Calculated properties

Ni$_8$BC$_3$ (P422) | PET-OMat-S (machine-learned potential) (remark: doubtful: the cell and its end members may not have kept one structure) | energy of mixing from Ni2B and Ni2C in the I4/mcm structure: 13.06 meV/atom
Ni$_8$B$_3$C (P422) | DFT-HSE06 (remark: doubtful: the cell and its end members may not have kept one structure) | energy of mixing from Ni2B and Ni2C in the I4/mcm structure: 9.308 meV/atom